We ran PBEsol on ZnMnSb2 in P4/nmm (remark: not the ground state) and found that its largest spin moment on one atom is 2.970 μB.